First-principles data

Crystal & Symmetry & System & Method & Result & observed \\
\hline
WO$_3$ & Pm$\bar{3}$m & uniaxial strain ∥ [111]: +2.4% & MACE-MPA-0 (machine-learned potential) & energy relative to the unstrained cell 4.353 meV/atom; uniaxial stress, positive in tension 4.088 GPa & - \\
beta-Zr & - & - & rSCAN & theoretical band gap 0.0 eV & band gap = 0 eV (β (bcc), metallic, no gap) \\